Calculated properties

When Cd on B's site in BN (F-43m) is calculated with DD-RSH-CAM (remark: this charge state isn't settled), the closest cadmium–nitrogen distance, charge state +2 is 1.94 Å, the off-centre displacement of the Cd atom at charge +2 is 0.00 Å, the closest cadmium–nitrogen distance, charge state +1 is 1.92 Å, the off-centre displacement of the Cd atom at charge +1 is 0.00 Å, the closest cadmium–nitrogen distance, charge state -1 is 1.93 Å and the off-centre displacement of the Cd atom at charge -1 is 0.01 Å.